DFT results

rhombohedral PbZn16Hf15O48 (space group R3)
functional: r²SCAN
bulk modulus: 181 GPa

rhombohedral Rb2SrO2 (space group R-3m)
functional: HSE06
magnetization M: 0.00 μB per atom

barytocalcite barium calcium carbonate
functional: r²SCAN
D_calc: 3.70 g/cm^3
energy relative to competing phases: -3 meV/atom
atomisation energy per atom: 6.08 eV atom⁻¹
experimental value: density 3.71 g/cm³ (barytocalcite)

tetragonal LaSc2TlN (space group P4/mmm), (100)-oriented surface
functional: r²SCAN
γ_surf: 1.06 J m-2